Computed values

compound & symmetry & system & measured & theory & remark & result \\
\hline
VNiSi & Pnma & under uniaxial strain of +2.4% in the [001] direction, other dimensions fixed & - & PBEsol & - & calculated band gap 0.0 eV \\
PtNi$_{3}$Se$_{6}$ & R3 & - & - & PBEsol+SOC & - & electronic density of states near the Fermi level (within about 0.2 eV) 0.567 states/eV per atom \\
bcc Fe & Im-3m & - & saturation moment per atom 2.22 μB (bulk) & LDA (VWN) & - & magnetic moment 2.1 μ_B/atom \\
TiMnRh$_{2}$ & P4/mmm & - & - & MVS & not the ground state & electronic density of states near the Fermi level (within about 0.2 eV) 0.384 states/eV per atom; mean Fermi speed 4.879 10⁵ m/s; spin polarization around the Fermi energy -23.83 %; largest local spin magnetic moment μ$_{spin}$ 3.843 μ_B \\
PdCoO$_{2}$ delafossite & - & shear strain of +2.4% between the [1-100] and [0001] directions & - & PBEsol+DMFT & - & largest screened d-shell local moment in the paramagnetic phase 0.065 μ_B; highest instantaneous on-site magnetic moment of the d electrons 1.034 μ_B; m*/m$_{band}$ 1.226 \\
Sc3ZnN & Cmcm & - & - & MACE-MPA-0 (machine-learned potential) & without LO-TO splitting & highest optical phonon frequency at Γ 393 1/cm \\
moganite (SiO$_{2}$) & - & shear strain of +1.5% between the [010] and [001] directions & - & r2SCAN & - & orientationally averaged effective hole mass (harmonic average) 3.092 m0; E$_{strained}$ − E$_{unstrained}$ 0.127 meV atom⁻¹; shearing stress 0.199 GPa \\
NaLiHfTeO$_{6}$ & R3 & - & - & WC & doubtful & orientationally averaged effective hole mass (harmonic average) 4.260 m0 \\